## otherwise H-covered Si(001)-2×1 with rebonded SB steps, reaction P(SiH3)3(g) → P(SiH3)2* + SiH3* (dissociative adsorption) at two neighbouring rebonded atoms at a step's foot (bare Si and bare Si), 4.73 nm² cell
RPBE//r²SCAN+rVV10 results
remark: r2SCAN+rVV10 missed its lab check on barriers
E_a from the adsorbed state: 0.10 eV
relative energy of the transition state (zero = separated reactants): -0.36 eV
reverse barrier: 1.46 eV

## OH-covered SiO2 (101) surface (α-cristobalite model) with 4.9 (Si-O)3Si-OH groups per nm², etch step (*CH2)(*O)2SiF + H2O(g) → (*O)2SiF(OH) + *CH3 (H2O breaking the Si-C back bond; CH2 in place of one of the site's O neighbours), in-plane supercell area: 1.63 nm2
ωB97M-V//r²SCAN+rVV10 with a CCSD(T) cluster correction results
remark: r2SCAN+rVV10 missed its lab check on barriers
E_a from the adsorbed state: 2.68 eV
apparent activation barrier relative to the separated reactants: 2.16 eV
reverse barrier: 2.24 eV